Simulation summary

Compound & Space group & Case & Method & Remark & Result \\
\hline
zinc-blende AlP & - & (111) plane strained biaxially by +1.6%, remaining dimensions unchanged & GGA-PBEsol & - & orientationally averaged effective hole mass (harmonic average) 0.340 m₀; strain energy 6.745 meV per atom; ⟨σ_∥⟩ (tension positive) 3.190 GPa \\
HfSiC₂ & P6₃mc & +0.8% isotropic strain within the (0001) plane & GGA-PBEsol & without LO-TO splitting & highest Γ-point phonon frequency 833 cm-1 \\